DFT (r2SCAN) run on Hf4NbZn3 in P4/mmm finished: reflectance (450 nm) = 52 %, reflectance (550 nm) = 52 %, reflectance (633 nm) = 52 %, reflectance (650 nm) = 52 %
hybrid DFT (HSE06) run on Fr2KYAt6 in Fm-3m finished: calculated least direct gap = 3.55 eV, calculated band gap with spin-orbit coupling = 2.81 eV, calculated least direct gap with spin-orbit coupling = 2.81 eV
DFT (r2SCAN) run on Nb6RuIn in Pm-3 finished: interband ε2 (3 eV) = 19, interband ε2 (5 eV) = 9.6
r2SCAN+rVV10 run on C22H14Br2N2 in Pnc2 finished: electrons per atom (filled shells, C 2p) = 2.8, band centre from the valence band top (filled shells, C 2p) = -4.56 eV, electrons per atom (filled shells, H 1s) = 0.7, band centre from the valence band top (filled shells, H 1s) = -5.40 eV, electrons per atom (filled shells, N 2p) = 3.5, band centre from the valence band top (filled shells, N 2p) = -3.33 eV